Calculated properties

According to MS-PBEl, the (100) face of IrUSi3 (space group I4mm, no. 107) (8.2 Å thick) has a net magnetic moment μ of 0.5 μB/atom.

According to r²SCAN, Se substituting for Sb (13-fold site) in Fe3Ti2Sb2 (space group R3m, no. 160) (1 out of 8) has an a of 4.288 Å, a c-axis lattice parameter of 20.62 Å, a mean distance between the dopant and its 13 nearest neighbours of 2.812 Å and a volume change per atom of 6.094 %.

At the r²SCAN level, the (110) face of CoMoTiHf (space group F-43m, no. 216) (6.6 Å thick) shows a work function of 4.4 eV.

At the r²SCAN level, the (110) face of Co5Fe (space group P4/mmm, no. 123) (10.4 Å thick) shows an E_surf of 2.5 J/m^2.

According to DD-RSH-CAM, GaRbPH (space group P3m1, no. 156) has a calculated largest gap near EF of 2.937 eV and a calculated energy gap between occupied and unoccupied states of 2.937 eV.

According to GGA-PBEsol, Ni3Ti2 (space group Cmcm, no. 63) has a density of electronic states g(E) within roughly 0.2 eV on either side of the Fermi level of 0.723 states/eV per atom.

At the HSE level, the (010) face of fergusonite dysprosium orthoniobate (10.9 Å thick) shows an E_vac − E_VBM of 8.2 eV.

According to GGA-PBEsol, ScV2Ga4 (space group I4/mmm) has a density of electronic states g(E) within roughly 0.2 eV on either side of the Fermi level of 0.505 states/eV per atom.